Simulation summary

reaction Mo(CH2CHCH2)Cp(CO)2* → Mo(cyclo[CCHCHCHCH])(CH2CHCH2)(CO)2* + H* on Mo(321) precovered with 6.6 CO per nm², surface cell area 1.67 nm² by harmonic transition-state theory on optB88-vdW//rev-vdW-DF2 (remark: the same calculation in rev-vdW-DF2 missed its lab check on clean surfaces' barriers; an adsorbate's ring lies on the surface, and has nearly left its metal; the barrier may be far too high, as the path may not begin at the reactant's lowest pose; the barrier may be too low, as DFT didn't follow the whole path; may be too fast, as any rise to the separated fragments isn't counted) -> 200 °C forward rate constant, log10(k/s⁻¹) -2.0, 300 °C forward rate constant, log10(k/s⁻¹) 0.8, 400 °C forward rate constant, log10(k/s⁻¹) 2.8
W substituting for Si at the (131) twin boundary in C54 TiSi2, one solute atom per 0.73 nm², with a the shortest axis and c the longest by r2SCAN (remark: not checked against measurements) -> minimum segregation energy over all sites, relative to a substitutional site in bulk TiSi₂ (negative if bound) -0.92 eV
amorphous indium gallium zinc oxide with an atomic ratio of In:Ga:Zn = 3:2:1, O atom (bonded to 2 In and 1 Ga; 3.44 Å from the defect) at an O vacancy (charge 0; the missing O was bonded to 1 In, 1 Ga and 1 Zn; nearest metals In at 1.8 Å, Ga at 2.5 Å, Zn at 2.6 Å, Zn at 2.7 Å and In at 3.3 Å) by LAK on r²SCAN geometries (remark: such values missed their lab check; a learned potential made the glass; it may ionize in a larger cell) -> ¹⁷O C_Q 5.17 MHz
bare W(100), one impact of a neutral 25 eV He atom, incident along the normal, on a line that passes 1.21 Å from W at the top and 1.58 Å from W at the top, slab at 0 K, at the moment of the greatest force on the projectile by r2SCAN (remark: not checked against measurements; one trajectory, not a mean) -> potential energy relative to the slab at rest and the projectile at infinity 21.23 eV